Computed values

formula  space group  case  method  remark  maximum zone-center phonon frequency (no LO-TO splitting) [cm-1]
AgCu3ScMg  R3m  -  PBEsol  without LO-TO splitting  298
WMo3SSe7  P3m1  at 4.5 GPa  r2SCAN+D3(BJ)  without LO-TO splitting  450
SnGe  Imm2  -  PBEsol  without LO-TO splitting  246
Ba2Au  Amm2  -  PET-OMat-S (machine-learned potential)  without LO-TO splitting  89